Q: What does DFT-PBEsol give for a sheet of Pb2SSe (remark: doubtful)?
A: The electron affinity is 3.08 eV.

Q: What does evGW@r2SCAN give for monoclinic Mg₂PbZnTe₄ (No. 8) (lattice parameters set to Mg₂CdZnTe₄ values)?
A: The computed band-gap energy is 1.31 eV.

Q: What does DFT (LDA) give for tetragonal FeCu₇ (No. 139)?
A: The net spin moment is 0.35 Bohr magnetons per atom.

Q: What does MGGAC give for AlB2-type MgB₂ (No. 191) (remark: doubtful)?
A: The refractive index at a wavelength of 589 nm is 0.962.

Q: What does DFT-r2SCAN give for cubic ZrRuCoMg (No. 216)?
A: The DOS within ~0.2 eV of EF is 0.742 states/eV per atom, the avg. Fermi velocity vF is 4.055 10⁵ m/s, the modulus of rigidity (Hill average) is 69.04 GPa, the E_Hill is 179.6 GPa, the ν_VRH is 0.301 and the longitudinal acoustic velocity (polycrystalline average) is 5.686 km s⁻¹.

Q: What does DFT-r2SCAN give for orthorhombic Sr₄TaVN₂O₆ (No. 38) (remark: doubtful)?
A: The hole conductivity effective mass (directional harmonic mean) is 1.161 m0.

Task: estimate the rev-vdW-DF2 result for monoclinic TaPCl (No. 8).
Answer: mean atomic volume 19.0 Å3/atom

Q: What does optB86b-vdW give for monoclinic HfTaSeTe₃ (No. 6)?
A: The DOS within ~0.2 eV of EF is 0.483 states/eV per atom.